First-principles data

HSE06 predicts that Si on Zn's site next to interstitial H in wurtzite ZnO (P63mc) has a metastable (2+/1+) charge transition level above the VBM of 1.10 eV and a metastable (2+/1+) charge transition level below the CBM of 1.44 eV.